{"formula": "As3 Bi3 La8", "sg": "C2", "xc": "r²SCAN+rVV10", "electronic density of states N(EF) with SO coupling [per eV per atom]": 0.80}
{"formula": "Fe1 Hg1 O3", "sg": "P21/m", "xc": "HSE06", "maximum magnitude of the atomic-sphere moment μ(Fe) [μB]": 3.51, "maximum magnitude of the atomic-sphere moment μ(O) [μB]": 0.13}
{"formula": "S4 Sc1 Y3", "sg": "Cmmm", "xc": "r2SCAN", "Y 4d PDOS per atom integrated over occupied states": 2.2, "Sc 3d PDOS per atom integrated over occupied states": 1.9, "DOS-weighted average of E − EF over occupied Sc 3d states [eV]": -3.25, "S 3p PDOS per atom integrated over occupied states": 4.7, "DOS-weighted average of E − EF over occupied S 3p states [eV]": -5.60}
{"formula": "MnNi4Ir", "sg": "Cmmm", "xc": "r2SCAN", "nearest-neighbour Ni–Ni distance [Å]": 2.45, "shortest Mn–Ir bond length [Å]": 2.55}
{"formula": "Cu1 In1 Te3 Ti1", "sg": "Cmcm", "xc": "r²SCAN+rVV10", "Cu 3d contribution to N(EF) in states per eV per Cu atom": 0.040, "In 5s contribution to N(EF) in states per eV per In atom": 0.060, "In 5p contribution to N(EF) in states per eV per In atom": 0.037, "Ti 3d contribution to N(EF) in states per eV per Ti atom": 0.46, "Te 5s contribution to N(EF) in states per eV per Te atom": 0.003, "Te 5p contribution to N(EF) in states per eV per Te atom": 0.094}
{"formula": "La3 Mg7 Zn4", "sg": "C2/m", "xc": "r2SCAN", "total magnetic moment per atom [μB per atom]": 0.0}
{"formula": "I6 La1 Li1 Na2", "sg": "R3", "xc": "r²SCAN+rVV10", "Li-site Vzz [×10²¹ V/m²]": 0.00, "La-site Vzz [×10²¹ V/m²]": -0.65, "asymmetry parameter η of the La EFG tensor": 0.00, "La quadrupolar coupling magnitude [MHz]": 3.23, "highest-frequency La NQR line [MHz]": 0.692}
{"formula": "Ba1 Mo1 O3", "sg": "C2221", "xc": "HSE06", "calculated direct band gap [eV]": 1.37}
{"formula": "Cr1 Ge1 Ta1", "sg": "P-62m", "xc": "r2SCAN", "bulk modulus K [GPa]": 156}
{"formula": "F1 Mg3 Na1 O11 Si4", "sg": "C2", "xc": "r2SCAN", "cell volume per atom [Å3/atom]": 11}
{"formula": "Ga2 La4 Zn1", "sg": "R-3m", "xc": "r2SCAN", "bulk modulus K [GPa]": 43}
{"formula": "Ag1 F4 Sc1", "sg": "P21/c", "xc": "r2SCAN", "E above hull [meV atom⁻¹]": 25, "atomisation energy per atom [eV per atom]": 4.94, "ρ [g cm⁻³]": 4.44}
{"formula": "Cu1 Y3 Zn1", "sg": "Cmcm", "xc": "r2SCAN", "cell volume per atom [Å3/atom]": 24}
{"formula": "Sc2AuAl3", "sg": "R-3m", "xc": "r2SCAN", "cell volume per atom [Å3/atom]": 18}
{"formula": "Al1 La1 Ni4", "sg": "P-6m2", "xc": "r2SCAN", "La 5d PDOS per atom integrated over occupied states": 2.5, "DOS-weighted average of E − EF over occupied La 5d states [eV]": -2.83, "La 4f PDOS per atom integrated over occupied states": 0.2, "DOS-weighted average of E − EF over occupied La 4f states [eV]": -1.81, "Ni 3d PDOS per atom integrated over occupied states": 8.9, "DOS-weighted average of E − EF over occupied Ni 3d states [eV]": -1.81}
{"formula": "Bi1 La2 Sn1", "sg": "Cmcm", "xc": "r²SCAN+rVV10", "real part of the dielectric function at 633 nm": 7.5, "imaginary dielectric function ε2(633 nm)": 14}